Calculated properties

Compound & Space group & System & Theory & Remark & Result \\
\hline
Mo2 Nb2 Ta1 & I4/mmm & (001) surface & r²SCAN & on (001), nearest to Mo and Nb & r2SCAN final-state (FS) energy of H$_2$O split into neighbouring adsorbates -2.32 eV \\
Cr5 Se8 & C2/m & - & r²SCAN+rVV10 & - & elongation of the Wulff shape 1.28; Wulff shape flatness 3.05; percentage area of the main crystallographic form in the equilibrium habit 59 %; Wulff-averaged surface energy 0.44 J/m^2; formation energy ΔE$_f$ for a 5 nm crystallite -0.689 eV/atom; Wadell sphericity of the Wulff polyhedron 0.71 \\
Ba3 Nb2 S7 & I4/mmm & - & r²SCAN & - & E$_{form}$ -1.84 eV/atom \\
Al5 Cu1 Mo2 & P4/mmm & - & r²SCAN & - & E$_{form}$ -0.31 eV/atom \\
Bi1 Te2 Y3 & Immm & (103) surface & r²SCAN & - & r2SCAN molecular adsorption energy of H$_2$ -0.21 eV \\
Ti3ReTc2 & P4/mmm & - & r²SCAN & - & bulk modulus B$_0$ 225 GPa \\
Mo2 O6 Sc1 & P4$_2$/mnm & (110) surface & r²SCAN & - & vacuum work function 4.62 eV \\
Cu2GeO3 & Cc & Sb on Ge's site & r²SCAN, against HSE06's band edges & - & donor ionisation energy (E$_C$ − E$_D$) 0.92 eV; E$_A$ − E$_V$ 0.63 eV; trap depth of the deepest defect level, relative to the nearest band edge 0.63 eV \\
Cd3 P3 Pr1 & P6$_3$/mmc & - & r²SCAN & 4f moments left out & magnetic moment 0.00 μB per atom \\
Pt3 Sc2 Ti1 & Immm & (001) surface & r²SCAN & - & vacuum work function 3.64 eV \\
Cd8 Hg3 Mo1 Te12 & P1 & (101) surface & r²SCAN+rVV10 & - & specific surface energy 0.37 J/m^2 \\
Au1 Ni1 Sb4 & P2$_1$/c & - & r²SCAN & - & D$_{calc}$ 9.02 g/cm^3; energy above the lowest-energy combination of other phases 11 meV atom⁻¹; cohesive energy of the solid 3.16 eV/atom; D(E$_F$) 0.49 per eV per atom \\